Formula; Case; Theory; Remark; E_vac − E_CBM [eV]
GeSe; 2D slab; PBE; -; 3.39
ZnGa₂Se₄; 2D slab; PBE+D3; -; 4.20
ZrS2; sheet, on the lattice of ZrSe2; PBE+SOC; -; 5.16
Sn₂PtS₂Se₄; 2D slab, +1.6% in-plane biaxial strain; HSE06@PBE; -; 4.51
Cu₂WS₂Se₂; 2D slab, -1.6% in-plane biaxial strain; HSEsol; doubtful; 4.05
W2Se3Te; sheet, +1% biaxial strain in its plane; r2SCAN+rVV10; doubtful; 4.05
CoCl₂; 2D slab; HSE06; -; 4.02
PbO; 2D slab; HSE06; -; 1.73
MoTe₂; 2D slab; PBE; -; 3.80
SnO₂; 2D slab; PBEsol; -; 5.56
ordered Mo₀.₇₅W₀.₂₅SSe; 2D slab; MS2; doubtful; 3.63
WSeTe; 2D slab; HSE06; -; 3.25
InTe; 2D slab; HSE06@PBE; -; 3.49
ordered Sn₀.₅Ge₀.₅S₂; 2D slab; MS2; -; 5.53
CdPbO₂; 2D slab; PBEsol; -; 2.43
ZrPtS₂Se₂; 2D slab, +0.8% in-plane biaxial strain; PBEsol; doubtful; 5.21
Ba3SnO4; sheet, +2% uniaxial strain along a shortest lattice vector; PBE; doubtful; 2.86
NiCl2; sheet; r²SCAN; -; 4.95
InGaNb2S4Se4; sheet; r²SCAN; doubtful; 5.38
Hf2ZrS2Se4; sheet, +0.75% uniaxial strain in its plane, at right angles to a shortest lattice vector; r²SCAN; doubtful; 4.97
SnO; sheet, +4% biaxial strain in its plane; PBEsol; -; 2.81
WMoS4; sheet, on the lattice of WMoSe4; PBE0@PBE; -; 4.14
GeSb₂Se₂Te₂; 2D slab, +3.6% in-plane biaxial strain; rev-vdW-DF2; doubtful; 6.04
ordered GaSe₀.₅S₀.₅; 2D slab; HSE06; doubtful; 3.29